Computed values

## Al6NiLa in No. 123
r²SCAN results
shear modulus: 63.1 GPa
elastic modulus: 154 GPa
Poisson's ratio σ: 0.22
mass per unit volume: 4.02 g/cc
modulus of hydrostatic compression: 90.8 GPa
universal elastic anisotropy index: 0.09

## Bi5Ga2Ba5 in No. 12
r²SCAN+rVV10 results
unscreened plasma frequency: 1.48 eV
rms electron group velocity at E_F: 2.54 ×10⁵ m/s
interconnect figure of merit ρλ: 61.2 ×10⁻¹⁶ Ω m²
ω_p,min: 1.20 eV
max. plasma freq.: 1.79 eV
resistivity scaling figure of merit ρλ for the best axis: 41.3 ×10⁻¹⁶ Ω m²

## BiNdO4 in No. 13
r²SCAN results
enthalpy of formation: -2.14 eV atom⁻¹

## ZnCs2PH in No. 11
r²SCAN+rVV10 shifted to the HSE06 gap results
n(589 nm) at 4° from c: 2.32
RI at 589 nm (almost normal to the bc plane): 2.43
n_b(589 nm): 3.03